Crystal, Symmetry, Case, Method, Remark, Result
diamond cubic elemental silicon, -, "substitutional C complexed with the H interstitial, charge -1, C3v symmetry, local vibrational mode: the 3rd highest of 4, 2-fold degenerate", r²SCAN, -, mode frequency (harmonic) 657 cm-1; harmonic frequency calculated in the 64-atom host supercell with one k-point 669 cm-1; harmonic LVM frequency ω after D-for-H substitution at the defect 622 cm-1; harmonic vibrational wavenumber after ¹²C → ¹³C isotopic substitution of the defect's C 638 cm-1
amorphous SiO2 with 4.1 OH per nm², -, "band of the antisymmetric Si-H stretch of SiH3 bonded to O (one mode per cell) at the reacting site before the step O-H* + O-SiH3* → (O)2SiH2* + H2 (earlier: SiH3(NiPr2) binds at O-H and loses NiPr2 as HNiPr2), 1.5 nm² cell", GGA-PBEsol, "such values missed their lab check in r2SCAN+rVV10; one small patch, and a learned potential made the glass", harmonic normal-mode frequency 2191 cm-1
hydroxylated monoclinic HfO2(-111) with terminal and bridging OH densities of 2.3 and 2.3 nm⁻² respectively, -, "gain peak (mostly the antisymmetric deformation of CH3 bonded to C) in the infrared difference spectrum (after less before, reacting groups only, field normal to the surface, 20 cm-1 line width) of the step OH* + EtSH → SEt* + H2O, A_cell = 1.3 nm²", r2SCAN+rVV10, such values missed their lab check in r2SCAN+rVV10; the product may have lower forms, harmonic normal-mode frequency 1469 cm-1
beta-Si3N4, P63/m, "C on Si's site next to P on Si's site, charge +1, Cs symmetry, local vibrational mode: the highest of 5, mainly a stretch of N-C", RPBE at r2SCAN's lattice, -, mode frequency (harmonic) 1274 cm-1
OH-terminated α-Al2O3(0001) with 15.3 bridging OH nm⁻², -, "band of the O-H stretch of OH bonded to Mo (one mode per cell) at the reacting site after the step O-MoF5* + H2O → O-MoF4(OH)* + HF (earlier: MoF6 binds at O-H and loses F as HF), A_cell = 1.4 nm²", r2SCAN+rVV10, such values missed their lab check in r2SCAN+rVV10; the product may have lower forms, harmonic normal-mode frequency 3756 cm-1; ν_anh (Morse estimate) 3569 cm-1; ν̃_harm with H replaced by ²H 2734 cm-1